Calculated properties

HfZrTiTe6 [R3, rhombohedral] | HSE06+D3(BJ) | computed band gap E_g 0.0 eV
Pb3Sn3S4Se2 [P3m1] | DFT-PBEsol | formation energy from the elements -0.5 eV atom⁻¹
Sc2PS [P4/mmm, tetragonal] | DFT (LDA) | atomic volume 17 Å³/atom
TiRh2Sn [I4/mmm, tetragonal] | DFT (r2SCAN) | ρ_0λ averaged over transport directions 31.75 10⁻¹⁶ Ω m² | ρλ perpendicular to the c-axis 51.63 10⁻¹⁶ Ω m² | ρ_0 × λ (∥ c) 17.94 10⁻¹⁶ Ω m² | Voigt-Reuss-Hill Poisson ratio ν_VRH 0.327 | polycrystalline longitudinal elastic wave velocity v_l 5.559 km/s | S-wave velocity of the polycrystalline material 2.819 km/s
Ga3NPSb [P3m1], at 6 GPa | hybrid DFT (HSE06) (remark: doubtful) | electronic DOS in a window of about ±0.2 eV centered on the Fermi energy 0.078 states/eV per atom
Sr2Hf3O8 [C2/m, monoclinic], at 4.5 GPa | MACE-MPA-0 (machine-learned potential) | atomic volume 15 Å³/atom
TiTaN2 [Pmmn, orthorhombic], same cell size and shape as TiMoN2 | DFT-PBEsol | λ_e-ph 0.336 | electronic mean free path at T = 300 K 7.589 nm
YSc2In3N6 [P-3m1, trigonal] | rMS-RPBEl | electron band mass 0.36 m_0
HfS3 [P21/m, monoclinic], +1% uniaxial deformation along [100] | rVV10 | energy difference ΔE with respect to the unstrained lattice 0.652 meV/atom | σ (uniaxial, tension positive) 0.976 GPa
Li2CdSiSe2Te2 [C2, monoclinic] | AM05 | atomic volume 27 Å³/atom
BaSbAs [Amm2, orthorhombic], at 4.5 GPa | DFT (r2SCAN) | distance from Sb to its farthest first-shell neighbor 3.570 Å | volumetric change -9.587 %
MgV2O6 [Amm2, orthorhombic] | DFT-PBEsol | lowest optical phonon frequency at Γ (imaginary shown as negative) 61.81 cm⁻¹
NiAl5 [C2/m] | MACE-MPA-0 (machine-learned potential) | arithmetic mean of the Voigt and Reuss shear moduli 26.35 GPa | E_VRH 72.76 GPa | Voigt-Reuss-Hill Poisson ratio ν_VRH 0.381 | polycrystalline longitudinal elastic wave velocity v_l 6.142 km/s | S-wave velocity of the polycrystalline material 2.696 km/s | Debye temperature from elastic constants 369.3 K
ordered BiAl0.5Ga0.5O3 [Cm, monoclinic] | revPBE0 (remark: doubtful: the cell is unstable against strain in DFT) | arithmetic mean of the Voigt and Reuss shear moduli 41.00 GPa | E_VRH 105.9 GPa | Voigt-Reuss-Hill Poisson ratio ν_VRH 0.291 | polycrystalline longitudinal elastic wave velocity v_l 4.201 km/s | S-wave velocity of the polycrystalline material 2.280 km/s | Debye temperature from elastic constants 323.3 K
LuAu2GaS4 [I-4, tetragonal] | MS-PBEl | atomic volume 23 Å³/atom
MoW2B6 [R-3m, rhombohedral] | DFT-PBEsol (remark: doubtful: the cell and its end members may not have kept one structure) | MoB2–WB2 mixing energy (P6/mmm endmembers as reference) -7.497 meV/atom